At the r2SCAN on HSE06 geometries level, a vacancy of In next to interstitial H in InGaZnO4 in P2/m (Ga and Zn ordered in rows, charge -1, spin 1/2, on the In site with 6 O at a mean 2.19 Å, about Cs symmetry, nucleus: In with 6 O at 2.12 to 2.27 Å, 3.99 Å from the atom with the most spin, mean of 2 alike) shows a ¹¹⁵In nuclear quadrupole coupling constant of -123 MHz and a N↑ − N↓ in the atom's Voronoi cell of 0.000 electrons.

At the HSE06 hybrid DFT level, a defect pair of substitutional nitrogen on the oxygen site and substitutional silicon on the indium site (N_O–Si_In) in c-indium oxide (charge +3, spin 1/2, on the In site with 6 O at a mean 2.19 Å, about C1 symmetry, nucleus: In with 5 O at 2.09 to 2.31 Å, 3.56 Å from the atom with the most spin) (remark: the sign means little, as η is near 1) shows a ¹¹⁵In nuclear quadrupole coupling constant of 216 MHz and a η of 0.92.